Calculated properties

With r2SCAN meta-GGA, we obtain for B19 WIr(100) surface a γ_surf of 2.84 J m⁻².

With at 0 K, r²SCAN+rVV10, we obtain for the gallium aluminum selenide GaAlSe₃ [Cc] a largest component of the clamped Pockels tensor of 7.77 pm/V, a maximum clamped electro-optic figure of merit n³r of 127.0 pm/V and a n³r^S/ε in the optimum orientation (ε ∥ applied field) of 12.24 pm/V.

Calculations on LaBi2 [Cmce] with r2SCAN meta-GGA yield a crystal density of 9.17 g/cm3, a decomposition energy ΔEd (compound minus competing phases) of 15 meV atom⁻¹, a cohesion energy of 3.69 eV per atom and a DOS at the Fermi level of 0.32 per eV per atom.

With r²SCAN+rVV10, we obtain for Sr₂LaY₂Se₄I₂ [P3m1] a lowest plasma frequency ωp along any direction of 0.17 eV, a ħω_p (largest principal component) of 3.55 eV, an ωp (E ∥ a) of 3.55 eV, a ħω_p,b of 3.55 eV, a ħω_p,c of 0.17 eV and a root-mean-square Fermi speed ⟨v_F²⟩^(1/2) of 5.27 10⁵ m/s.

Calculations on ScHf₂Pt₃SnGeBi [Imm2] with HSE06 hybrid DFT yield a calculated E_gap of 0.97 eV.

With r²SCANh, we obtain for the potassium lithium hafnium oxide KLiHfO₃ [Cmcm] a V/N of 14.1 Å³/atom.

With r2SCAN meta-GGA, we obtain for the magnesium nickel oxide MgNi₃O₇ [P1̄] a BTE-calculated LTC along the a axis at 300 K using r2SCAN of 34.88 W/m·K, a component of the lattice thermal conductivity tensor along b at 300 K (DFT-r2SCAN, BTE) of 37.45 W/m·K, a κL along c at 300 K (r2SCAN-BTE) of 12.54 W/m·K, a phonon mean-free-path at a normalised accumulated thermal conductivity of 0.5 at 300 K (Peierls–Boltzmann equation, r²SCAN) of 57.0 nm, an isotopically pure average lattice thermal conductivity at 300 K (r2SCAN, BTE) of 25.50 W/m·K and a Γ_4ph/Γ_total of heat-carrying phonons at 300 K (r2SCAN, BTE) of 5.6 %.

Calculations on intermetallic OsInGa₂ [P4̄2₁m] with r²SCAN+rVV10 yield a heat of formation of -0.20 eV per atom.

With r2SCAN meta-GGA, we obtain for the calcium lead sulfide CaPb₃S₄ [Pm3̄m] a calculated E_gap of 0.67 eV.

Calculations on the barium hafnium oxide Ba₂HfO₄ [I4/mmm] with G0W0@r²SCAN, with spin-orbit coupling where it matters, at 300 K yield a G0W0 hole density-of-states effective mass of 4.22 m₀.

Calculations on Ge₂Po₃O₁₀ [P1̄] with HSE06, of the electrons alone, at long wavelengths yield a linear birefringence of 0.174 and a refractive index (RI) of 2.217.

Calculations on SrCaMg₄BiSb₃ [P3m1] with r2SCAN meta-GGA yield a B0 of 41 GPa.